Computed values

[MACE-MPA-0 (machine-learned potential)] HfNi2Ru4Zn (Amm2): mean atomic volume = 14.1 Å^3/atom
[PBEsol] TiNb3C2N2 (I4/mmm): ΔHf = -1.07 eV/atom
[PBEsol] Y2TeS (R3m), (11-20) surface, 5.9 Å thick layer: specific surface energy = 1.07 J m-2
[PBEsol+SOC] Hf2Zr2S3Se5 (P1), neutral S monovacancy (site 3 of 3), 24 atoms per supercell (remark: doubtful: the moment doesn't fit the electron count, so bands are partly filled on this k-mesh): total magnetic moment per cell = 1.323 Bohr magnetons, largest local magnetic moment (spin contribution) = 0.249 Bohr magnetons, maximum on-site orbital magnetic moment (absolute value) = 0.023 Bohr magnetons
[r²SCAN+rVV10] Zr2Ni4GaSb (P-3m1): electronic density of states near the Fermi level (within about 0.4 eV) = 0.499 states/eV per atom
[mTASK] potassium cyanide (Cc), (010) surface, 10.9 Å thick layer (remark: doubtful: the result may have an error that comes from the set-up or the analysis): calculated bandgap energy = 6.41 eV
[PBEsol] Au8Ga2Sb (C2/m): bulk modulus K = 112 GPa
[MACE-MPA-0 (machine-learned potential)] Al2O3 (Pbcn), Se substituting for Al, 1 in 16: ΔE_sub = 8.49 eV
[LDA (VWN)] VMo (Pm-3m), (110) surface, 6.4 Å thick layer (remark: doubtful: it includes the strain energy of another functional's geometry): specific surface energy = 3.25 J m-2
[HSE06] Mg2Zn3S5 (Imm2), (100) surface, 3.9 Å film: specific surface energy = 0.42 J m-2
[PBEsol] orthorhombic perovskite barium titanate, As-for-Ti substitution, sublattice concentration 1/6: ΔE_sub = 6.80 eV
[r²SCAN+SOC] NbAu2 (P6/mmm), Zr substituting for Au, 3.12% Zr: electronic density of states near the Fermi level (within about 0.4 eV) = 0.457 states/eV per atom
[HSE06] Ag2CuSnSe4 (I-4), (100) surface, 14.7 Å thick layer: electronic density of states near the Fermi level (within about 0.2 eV) = 0.363 states/eV per atom
[rVV10] HfTaS2Se2 (C2/m): ΔHf = -1.17 eV/atom
[WC] ScAuAg (P4/nmm): electronic density of states near the Fermi level (within about 0.2 eV) = 0.337 states/eV per atom
[r²SCAN] RhTeS2 (R-3m), (11-20) surface, 10.6 Å thick layer: work function Φ = 4.68 eV
[vdW-DF2] Sc3TaNb2C6 (C2/m), (010) surface, 4.8 Å thick layer: electronic density of states near the Fermi level (within about 0.2 eV) = 0.532 states/eV per atom
[r²SCAN] Ba3Fe2ZnO9 (P-3m1), Sr substituting for Ba (site 1 of 2), 1 in 6 (remark: doubtful: two programs disagree under PBEsol): ΔE_sub = -0.25 eV
[PBEsol] RbCuCl3 (I4/mcm), (100) surface, 10.5 Å film (remark: doubtful: the k-mesh, or the interpolation on it, may be too coarse): electronic density of states near the Fermi level (within about 0.2 eV) = 0.102 states/eV per atom
[r²SCAN] Cs2Te3 (Cmc2_1), Ba-for-Cs substitution (8-fold site), 8.33% Ba doping: a = 8.828 angstrom, b-axis lattice constant = 11.91 angstrom, length of lattice vector c = 8.694 angstrom, average distance from the dopant site to its 8 nearest neighbors = 3.719 angstrom, per-atom volume change ΔV/V0 = -2.973 %
[r²SCAN] CaRuRhAs2 (I-4m2), (100) surface, 6.1 Å thick layer: work function Φ = 4.07 eV
[HISS] NbV4In (F-43m), neutral Nb-on-In antisite, 24-atom cell: electronic density of states near the Fermi level (within about 0.4 eV) = 0.773 states/eV per atom
[r²SCAN] Y3TiGa12 (P4/mmm), neutral Ga vacancy (site 2 of 5), 32-atom cell: electronic density of states near the Fermi level (within about 0.4 eV) = 0.367 states/eV per atom
[AM05] GaAl5As3Sb3 (Pm), neutral As-on-Al antisite (site 3 of 5), 48-atom cell, from the pure elements (remark: doubtful: it includes the strain energy of another functional's geometry): ΔEf = 1.70 eV